DFT results

crystal & space group & case & method & average nearest-neighbor distance [Å] & average W-site bond length (14 nearest neighbors) [Å] \\
\hline
WCoGe & P6$_3$mc, no. 186 & on the lattice of NbCoGe & PBEsol & 2.395 & 2.847 \\